First-principles data

[DFT-r2SCAN] Ti2BN [Cmcm]: formation energy = -1.4 eV per atom
[DFT-PBEsol] ScCrMn [Amm2]: bulk modulus = 174 GPa
[r²SCAN+D4] GeAs2 (germanium diarsenide) [Pbam]: density = 5.09 g/cm³, energy above competing phases = -23 meV/atom
[DFT-r2SCAN] WTiB [Cmcm]: formation energy = -0.6 eV per atom
[DFT-r2SCAN] Nd2LiS3 (001) surface [C2/m]: work function = 2.2 eV
[DFT-r2SCAN] Ca2Ga3Ge [P3m1], (0001) surface: surface energy = 0.9 J/m²
[DFT-HSE06] AlCdSbS [Pmn21]: calculated least direct gap = 1.47 eV
[r²SCAN0] Pt3Ba4O9 [P1]: volume = 16 Å³ per atom
[r²SCAN+U] Cu2BaO4 [Cmmm]: bulk modulus = 69 GPa
[r²SCAN+U] WO2F [C2/c]: largest atomic moment = 0.45 μB, magnetisation = 0.00 T, lead of parallel spins over the best other order = -17 meV per magnetic atom
[DFT-r2SCAN] CuLiGe [P-6m2]: spin polarisation of the current, negative for the minority spin = 0.00 %, lowest plasma frequency of any direction = 6.32 eV, highest plasma frequency of any direction = 7.74 eV, resistivity times mean free path = 10.8 10⁻¹⁶ Ω m², resistivity times mean free path, along the best axis = 8.9 10⁻¹⁶ Ω m², resistivity times mean free path, along the worst axis = 12.2 10⁻¹⁶ Ω m²
[r²SCAN, intrinsic part, bands filled at 300 K] Bi12SbO20 [I23]: spin Hall conductivity in r2SCAN with the spin along its own flow = 16 ħ/e S/cm, spin Hall conductivity in r2SCAN = 52 ħ/e S/cm
[DFT-r2SCAN] Ca3Cu2Al7 [R-3m]: calculated band gap = 0.0 eV
[a calculation of effective masses (r²SCAN on HSE06's structure, without spin-orbit coupling)] AlGa2N3 [Cmc21]: distance from the electrons' edge to the other spin's = 0.00 eV, electrons' distance to the next band at their edge = 2.36 eV, holes' least distance to the next band, among the states near their edge = 0.00 eV, hole mass in the lightest direction = 1.16 mₑ, hole mass in the heaviest direction = 2.04 mₑ, distance from the holes' edge to the other spin's = 0.00 eV
[DFT-r2SCAN] PtNi4U [F-43m]: largest atomic moment = 0.80 μB, magnetisation = 0.02 T, size of the spin polarisation at Fermi level = 67 %
[G₀W₀@r²SCAN (with r²SCAN's spin-orbit coupling added)] Mg2HgSe3 [Cc]: calculated least direct gap by G0W0 with spin-orbit coupling = 2.60 eV, calculated excess of the least direct gap over the band gap by G0W0 with spin-orbit coupling = 0.00 eV